r²SCAN run on tetragonal SrCu2GaAl (#129) finished: V/N = 19.1 Å^3/atom
r²SCAN+rVV10 shifted to the HSE06 gap run on monoclinic C6H14N8NiO2 (#14) finished: refractive index in the long-wavelength limit = 1.84, clamped-ion dielectric permittivity ε(∞) = 3.37, refractive index at 589 nm = 1.92, Δn (long-wavelength limit) = 0.486, refractive-index anisotropy at 589 nm = 0.600, Abbe number V_d = 11
r²SCAN run on tetragonal Rh2IrPt (#123) finished: volume-normalised absorption cross-section of a small spherical particle in water over 400–700 nm = 7.1 μm²/μm³, volume-normalised absorption cross-section of a small spherical particle in water over 700–1350 nm = 1.4 μm²/μm³
r²SCAN run on hexagonal ScNiPb (#189) finished: 3d-projected local density of states at the Fermi level per eV per scandium atom = 0.30, 3d-projected local density of states at the Fermi level per eV per nickel atom = 0.26, 6s-projected local density of states at the Fermi level per eV per lead atom = 0.026, 6p-projected local density of states at the Fermi level per eV per lead atom = 0.15